Calculated properties

[DFT (PBEsol)] copper bismuth sulfide Cu3BiS4 (Pmn2_1), (010) facet, 13.0 Å film: density of electronic states g(E) within roughly 0.2 eV on either side of the Fermi level = 0.727 states/eV per atom
[DFT (PBEsol)] intermetallic Y5Sc4In4(101) (I4/m), 4.4 Å film: density of electronic states g(E) within roughly 0.2 eV on either side of the Fermi level = 1.076 states/eV per atom
[HISS] titanium gallium nitride Ti2GaN (R3m), (11-20) facet, 8.9 Å film: density of electronic states g(E) within roughly 0.2 eV on either side of the Fermi level = 0.378 states/eV per atom
[r2SCAN meta-GGA] cobalt telluride CoTe2 (C2/m), (110) facet, 10.0 Å film: density of electronic states g(E) within roughly 0.2 eV on either side of the Fermi level = 0.545 states/eV per atom
[DFT (PBEsol)] Eu2IP(11-20) (R-3m), 8.5 Å film: density of electronic states g(E) within roughly 0.2 eV on either side of the Fermi level = 2.458 states/eV per atom, spin polarisation of the electronic states near the Fermi level = 99.75 %, maximum site-projected spin moment = 6.848 μB
[r2SCAN meta-GGA] titanium silicide TiSi (Cmmm): density of electronic states g(E) within roughly 0.2 eV on either side of the Fermi level = 0.512 states/eV per atom, ⟨vF⟩ = 4.608 10⁵ m/s
[r2SCAN meta-GGA] As2SSc6 (C2/m): density of electronic states g(E) within roughly 0.2 eV on either side of the Fermi level = 0.897 states/eV per atom
[DFT (PBEsol)] Sn3BiTe4 (R-3m), (10-10) surface, 5.3 Å film: density of electronic states g(E) within roughly 0.2 eV on either side of the Fermi level = 0.310 states/eV per atom
[r2SCAN meta-GGA] CHf5N4 (I4/mmm): density of electronic states g(E) within roughly 0.2 eV on either side of the Fermi level = 0.267 states/eV per atom
[DFT-LDA] intermetallic NiPt(001) (I4_1/amd), 3.8 Å film: density of electronic states g(E) within roughly 0.2 eV on either side of the Fermi level = 1.746 states/eV per atom, spin polarisation of the electronic states near the Fermi level = -37.23 %, maximum site-projected spin moment = 0.773 μB, magnetocrystalline anisotropy energy (positive for an easy axis) = -2.495 meV atom⁻¹, MCA energy per film area (positive: easy axis, negative: easy plane) = -11.97 mJ/m², orbital magnetic moment of the most magnetic element = 0.033 μB
[r2SCAN+SOC] Ta4WSe10 (Cm), sheet, 2 layers: density of electronic states g(E) within roughly 0.2 eV on either side of the Fermi level = 0.402 states/eV per atom
[r2SCAN meta-GGA] intermetallic Co2NiAgAl4(100) (Cmmm), 6.0 Å film: density of electronic states g(E) within roughly 0.2 eV on either side of the Fermi level = 0.482 states/eV per atom
[LDA+SOC] intermetallic WCoPt (Imm2): density of electronic states g(E) within roughly 0.2 eV on either side of the Fermi level = 0.829 states/eV per atom
[DFT (PBEsol)] intermetallic RuCuAl3(110) (I4mm), 4.4 Å film: density of electronic states g(E) within roughly 0.2 eV on either side of the Fermi level = 0.506 states/eV per atom
[DFT (PBEsol)] magnesium rhodium silicide MgRh2Si (Fm-3m), (110) facet, 4.2 Å film (remark: doubtful): density of electronic states g(E) within roughly 0.2 eV on either side of the Fermi level = 0.482 states/eV per atom
[DFT (PBEsol)] Ru (Fm-3m): density of electronic states g(E) within roughly 0.2 eV on either side of the Fermi level = 1.048 states/eV per atom, ⟨vF⟩ = 6.946 10⁵ m/s
[r2SCAN meta-GGA] potassium scandium ruthenium oxide KScRu2O6 (Imm2), (100) facet, 11.3 Å film: density of electronic states g(E) within roughly 0.2 eV on either side of the Fermi level = 0.236 states/eV per atom, spin polarisation of the electronic states near the Fermi level = -95.85 %, maximum site-projected spin moment = 1.223 μB
[DFT (PBEsol)] intermetallic Ag9Cu(110) (P4/m), 18.0 Å film (remark: doubtful): density of electronic states g(E) within roughly 0.2 eV on either side of the Fermi level = 0.281 states/eV per atom
[r2SCAN+D3(BJ)] tantalum niobium silver sulfide TaNbAgS4 (P3m1), 2D sheet, 1 layer: density of electronic states g(E) within roughly 0.2 eV on either side of the Fermi level = 0.361 states/eV per atom
[HSE06 hybrid DFT] intermetallic Ir4Ni(100) (I4/m), 8.9 Å film: density of electronic states g(E) within roughly 0.2 eV on either side of the Fermi level = 0.849 states/eV per atom
[DFT (PBEsol)] intermetallic Ti4VGa5 (P4/mmm): density of electronic states g(E) within roughly 0.2 eV on either side of the Fermi level = 0.669 states/eV per atom, Voigt–Reuss–Hill shear modulus = 76.77 GPa, Hill-averaged Young's modulus = 193.9 GPa, elastic constant C11 = 232.1 GPa, elastic constant C12 = 70.16 GPa, elastic constant C13 = 103.4 GPa
[DFT (PBEsol)] intermetallic CaCu9Cd2, (100)-cut slab, about 8 Å thick (remark: doubtful): density of electronic states g(E) within roughly 0.2 eV on either side of the Fermi level = 0.353 states/eV per atom
[HSE06 hybrid DFT] intermetallic MgLa2Y(100) (I-4m2), 4.9 Å film: density of electronic states g(E) within roughly 0.2 eV on either side of the Fermi level = 1.045 states/eV per atom
[HSE06 hybrid DFT] MnCo8 (I4/mmm), (001) surface, 3.5 Å film (remark: doubtful: the cells may be in different spin or electronic states, so their differences needn't come from the stated change): density of electronic states g(E) within roughly 0.2 eV on either side of the Fermi level = 0.137 states/eV per atom, spin polarisation of the electronic states near the Fermi level = 99.11 %, maximum site-projected spin moment = 4.220 μB
[SOGGA] MnFe2CoNi2 (P4/mmm), (110) surface, 6.9 Å film (remark: doubtful): density of electronic states g(E) within roughly 0.2 eV on either side of the Fermi level = 1.058 states/eV per atom
[r2SCAN meta-GGA] intermetallic CrAl8(001) (I4/mmm), 5.9 Å film: density of electronic states g(E) within roughly 0.2 eV on either side of the Fermi level = 0.530 states/eV per atom, spin polarisation of the electronic states near the Fermi level = -3.69 %, maximum site-projected spin moment = 3.782 μB
[v2-sregTM] SrLaIr2Ge4 (Amm2): density of electronic states g(E) within roughly 0.2 eV on either side of the Fermi level = 0.482 states/eV per atom
[DFT (PBEsol)] intermetallic IrSn4, (100)-cut slab, about 13 Å thick, with Pb for the outermost Sn (remark: doubtful): density of electronic states g(E) within roughly 0.2 eV on either side of the Fermi level = 0.575 states/eV per atom
[DFT-LDA] hafnium carbide Hf2C (R-3m): density of electronic states g(E) within roughly 0.2 eV on either side of the Fermi level = 0.569 states/eV per atom, ⟨vF⟩ = 3.853 10⁵ m/s
[HSE06 hybrid DFT] TaPd3 (P63/mmc): density of electronic states g(E) within roughly 0.2 eV on either side of the Fermi level = 0.390 states/eV per atom
[DFT (PBEsol)] Nb6WPd (I4/mmm), (100) surface, 9.2 Å film: density of electronic states g(E) within roughly 0.2 eV on either side of the Fermi level = 1.089 states/eV per atom
[HSE06 hybrid DFT] intermetallic V2Ru(10-11) (P-3m1), 10.7 Å film: density of electronic states g(E) within roughly 0.2 eV on either side of the Fermi level = 0.607 states/eV per atom